DFT results

Task: estimate the r2SCAN result for an O atom (bonded to 1 In and 4 Zn; 3.72 Å from the defect) at an O vacancy (charge +2; the missing O was bonded to 2 In and 2 Zn; nearest metals Zn at 1.8 Å, In at 2.6 Å, Zn at 2.6 Å, In at 2.7 Å and In at 3.4 Å) in a-InGaZnO (In:Ga:Zn = 2:1:3) (remark: such values missed their lab check; a learned potential made the glass; includes a lasting rearrangement of the glass).
Answer: oxygen-17 quadrupolar coupling C_Q 0.50 MHz and EFG asymmetry parameter η 0.80

Task: estimate the HSE06 on r2SCAN geometries result for an O atom (bonded to 2 In and 1 Ga at 1.90 to 2.14 Å) in amorphous In-Ga oxide (In:Ga = 1:1) (defect-free, quenched sample 6) (remark: such values missed their lab check; a learned potential made the glass).
Answer: oxygen-17 quadrupolar coupling C_Q 6.23 MHz